At the r²SCAN+rVV10 level, Pmc21 ScAlN2(010) [wurtzite (10-10)] on P-421m AgYTe2(001) shows a work of separation of 1.45 J/m², a shortest distance across of 2.22 Å and an interface dipole of -1.92 eV.

According to r²SCAN+rVV10 with HSE06 band edges, orthorhombic CoAsS(100)/hexagonal MoSe$_{2}$(0001), lattice match 2 has a valence offset (film less substrate) of -0.597 eV and a conduction offset (film less substrate) of -0.214 eV.

According to r²SCAN with HSE06 band edges, Pd/SiGe(110) has an electron barrier of 0.756 eV and a hole barrier of 0.278 eV.

At the r²SCAN+rVV10 level, hexagonal MoP(0001)/cubic Na$_{2}$O(111), lattice match 2 shows a shortest distance across of 2.84 Å and an interface dipole of 2.50 eV.

At the DFT (r2SCAN) level, MgBe$_{2}$Te$_{3}$ (Cc) shows a volume of 26.0 Å³ per atom.

According to HSE06 with spin–orbit coupling, the CdTe/CdSe heterojunction grown on CdSe$_{0.5}$Te$_{0.5}$(001) has an electron barrier from the first layer into the second of -0.668 eV, a hole barrier from the first layer into the second of 0.678 eV, a calculated first layer's gap of 1.23 eV and a calculated second layer's gap of 1.24 eV.

According to HSE06 with spin-orbit coupling where it matters, at 300 K, alpha-Ga4GeO8 (C2/m) has a density-of-states mass of the electrons in HSE06 of 0.29 mₑ.

At the r²SCAN+rVV10 with HSE06 band edges level, Immm CsS(011) on Pna21 CdP2(110) shows a valence offset (film less substrate) of -0.382 eV and a conduction offset (film less substrate) of 0.204 eV.

At the r²SCAN+rVV10 level, tetragonal Ba$_{2}$ZnN$_{2}$(001)/tetragonal BaTiO$_{3}$(100), lattice match 4 shows a work of separation of 1.34 J/m², a shortest distance across of 1.82 Å and an interface dipole of -2.21 eV.

At the DFT (r2SCAN) level, Sc$_{3}$Ga$_{4}$ (Immm) shows a formation energy of -0.64 eV per atom.

According to r²SCAN+rVV10, cubic Ag(100)/orthorhombic CaH$_{2}$(001), lattice match 3 has a shortest distance across of 1.89 Å and an interface dipole of 1.67 eV.

At the r²SCAN+rVV10 level, orthorhombic SrCaSn(100)/hexagonal LiO(0001) shows a work of separation of 3.38 J/m², a shortest distance across of 2.11 Å and an interface dipole of 0.978 eV.

At the r²SCAN+rVV10 level, cubic Al(110)/triclinic Nb$_{2}$Se$_{9}$(010), lattice match 3 shows a shortest distance across of 2.36 Å and an interface dipole of -0.912 eV.

According to r²SCAN+rVV10, tetragonal CoPt(001)/trigonal HfS$_{2}$(0001) (remark: this method failed a lab check: work of separation) has a work of separation of 1.40 J/m².

According to HSE06 with spin-orbit coupling where it matters, over all directions, AlGeTe3 (R-3) (carriers: electrons) has a mean electron effective mass of 0.33 electron masses.

According to r²SCAN+rVV10 with HSE06 band edges, GeS/PdS$_{2}$ bilayer has an electron barrier from the lower sheet into the upper of 0.817 eV.